Calculated properties

In7AlP2Sb6 in Pm, Ti dopant on an In site (Ti_In) (site 3 of 7), site fraction 1/14
functional: PET-OMat-S (machine-learned potential)
substitution energy: 0.40 eV

(110)-oriented WTi3Mo2C6 surface in C2/m, 8.6 Å thick layer
functional: DFT-r2SCAN
mean distance to the nearest neighbour: 2.028 Å
distance between the film's outermost nuclei: 7.823 Å
shortest distance between two atoms: 1.919 Å